Calculated properties

compound	case	theory	remark	result
single N2 molecule on freestanding single-layer 1H-MoS2 with a one-ring pore removing three Mo and three S columns	-	HSE06-D3(BJ) on r²SCAN+rVV10 geometries	r2SCAN+rVV10 missed its lab check on the few such cases measured; the empty sheet may be in a higher spin state; one such state, which may not be the lowest	energy relative to the free gas when chemisorbed -1.08 eV
one H2O molecule on free-standing monolayer h-BN with a triangular 16-atom hole (ten B and six N) whose 12 rim atoms are replaced by O	the defect, once relaxed, is different on its two sides, one of which is termed upper	r²SCAN+rVV10	r2SCAN+rVV10 missed its lab check on the few such cases measured; only a gas that has settled in a well meets a barrier	ΔE_TS for permeation (vs. free gas) -0.293 eV
one H2 molecule on free-standing monolayer 1H-MoSe2 with a vacancy of one Mo and three of its Se neighbours (cut from the upper face)	-	HSE06-D3(BJ) on r²SCAN+rVV10 geometries	r2SCAN+rVV10 missed its lab check on the few such cases measured; the defect has reconstructed, with an atom moved to another site; one such state, which may not be the lowest	energy of the dissociated, chemisorbed fragments relative to the free molecule -0.17 eV
single H2 molecule on free-standing pristine H-phase WS2 monolayer	-	RPBE-D3(0) on r²SCAN+rVV10 geometries	r2SCAN+rVV10 missed its lab check on the few such cases measured; bonds of the sheet break open; one such state, which may not be the lowest	energy of the dissociated, chemisorbed fragments relative to the free molecule 2.82 eV
one N2 molecule on free-standing graphene containing a divacancy with 4 N atoms substituted at its rim	-	RPBE-D3(0) on r²SCAN+rVV10 geometries	r2SCAN+rVV10 missed its lab check on the few such cases measured; the gas bonds to the opening on its way, and may stay there; the molecule splits and forms again on the way; partly strain, at r2SCAN+rVV10's lattice constant	ΔE_TS for permeation (vs. free gas) 5.40 eV; permeation barrier from the physisorbed state 5.54 eV